With HSE06 on r²SCAN geometries, we obtain for an H atom (neighbours Zn at 1.68 Å (which has 4 O), In at 1.89 Å (4 O); nearest O at 2.62 and 2.65 Å) at an O vacancy holding two H (charge 0; as two H on metals; the missing O was bonded to 2 In and 2 Zn; nearest metals In at 2.0 Å, Zn at 2.1 Å, Zn at 2.2 Å, In at 2.9 Å and Ga at 3.1 Å) in amorphous In-Ga-Zn oxide (In:Ga:Zn = 1:1:4) (remark: such values missed their lab check, which had only other elements; a learned potential made the glass) a quadrupole coupling C_Q of ²H of 0.064 MHz and a field-gradient asymmetry η of 0.39. With LAK on r²SCAN geometries, we obtain for an H atom (of a hydroxyl; nearest O at 0.988 and 1.81 Å; its O has Ga at 1.91 Å (which has 4 O), Ga at 1.98 Å (4 O)) at interstitial H (charge -1; as a hydroxyl; nearest metals Ga at 2.5 Å, Ga at 2.5 Å, Ga at 2.7 Å, Ga at 2.9 Å and Zn at 2.9 Å) in amorphous In-Ga-Zn oxide (In:Ga:Zn = 1:4:1) (remark: such values missed their lab check, which had only other elements; a learned potential made the glass; metals trap two of the electrons, and in HSE06 such forms are almost never as stable as charge +1; includes a lasting rearrangement of the glass) a quadrupole coupling C_Q of ²H of 0.220 MHz and a field-gradient asymmetry η of 0.12. With LAK on r²SCAN geometries, we obtain for an H atom (neighbours Zn at 1.65 Å (which has 3 O), In at 1.99 Å (5 O); nearest O at 2.65 and 2.68 Å) at an O vacancy holding one H (charge -1; as H on metal; the missing O was bonded to 3 In and 1 Zn; nearest metals In at 2.1 Å, In at 2.1 Å, Zn at 2.2 Å, In at 2.6 Å and Zn at 3.7 Å) in amorphous indium gallium zinc oxide with an atomic ratio of In:Ga:Zn = 10:1:1 (remark: such values missed their lab check, which had only other elements; a learned potential made the glass; it may ionize in a larger cell; metals trap two of the electrons, and in HSE06 such forms are almost never as stable as charge +1) a quadrupole coupling C_Q of ²H of 0.059 MHz and a field-gradient asymmetry η of 0.41. Calculations on an H atom (of a hydroxyl; nearest O at 0.977 and 1.99 Å; its O has Ga at 1.85 Å (which has 4 O), In at 2.27 Å (6 O), In at 2.40 Å (6 O)) at interstitial H (charge -1; as a hydroxyl; nearest metals Ga at 2.3 Å, In at 2.6 Å, In at 2.8 Å, Ga at 3.0 Å and In at 3.3 Å) in amorphous indium gallium oxide with an atomic In:Ga ratio of 3:1 with LAK on r²SCAN geometries (remark: such values missed their lab check, which had only other elements; a learned potential made the glass; the structure isn't a minimum in HSE06; it may ionize in a larger cell; metals trap two of the electrons, and in HSE06 such forms are almost never as stable as charge +1; includes a lasting rearrangement of the glass) yield a quadrupole coupling C_Q of ²H of 0.260 MHz and a field-gradient asymmetry η of 0.07.